[the study of doping limits (r2SCAN+rVV10, against HSE06's band edges)] In2Zn3Te6 in #146: n-type Fermi-level limit below EC = 0.48 eV, p-type Fermi-level pinning energy above the valence-band maximum = 0.46 eV
[the study of doping limits (r2SCAN, against HSE06's band edges)] MgCu2GeSe2S2 in #5: n-type Fermi-level limit below EC = 0.83 eV, p-type Fermi-level pinning energy above the valence-band maximum = 0.09 eV, max(n-type doping limit below CBM, p-type doping limit above VBM) = 0.83 eV
[the study of doping limits (r2SCAN+rVV10, against HSE06's band edges)] In2GeTe in #122: n-type Fermi-level limit below EC = -0.40 eV, p-type Fermi-level pinning energy above the valence-band maximum = 0.15 eV
[the study of doping limits (r2SCAN+rVV10, against HSE06's band edges)] MgHgSi2P4 in I-4: n-type Fermi-level limit below EC = 0.19 eV, p-type Fermi-level pinning energy above the valence-band maximum = 0.55 eV, lower of the two doping limits, each measured into the gap from its band edge = 0.19 eV
[the study of doping limits (r2SCAN, against HSE06's band edges)] ordered Ba0.25Sr0.75TiO3 in #123: n-type Fermi-level limit below EC = -1.20 eV, p-type Fermi-level pinning energy above the valence-band maximum = 1.16 eV
[the study of doping limits (r2SCAN+rVV10, against HSE06's band edges)] ordered Hg0.25Zn0.75S in #31: n-type Fermi-level limit below EC = 0.326 eV, p-type Fermi-level pinning energy above the valence-band maximum = -0.25 eV
[the study of doping limits (r2SCAN+rVV10, against HSE06's band edges)] CdBeTe2 in Pna21: n-type Fermi-level limit below EC = 0.921 eV, p-type Fermi-level pinning energy above the valence-band maximum = -0.59 eV
[the study of doping limits (r2SCAN, against HSE06's band edges)] trizinc diarsenate (Zn3(AsO4)2) in #14: n-type Fermi-level limit below EC = 0.53 eV, p-type Fermi-level pinning energy above the valence-band maximum = 1.45 eV